Computed values

monoclinic ordered W0.5Mo1.5N [C2/m] by r2SCAN+rVV10 → volume 12.0 Å³/atom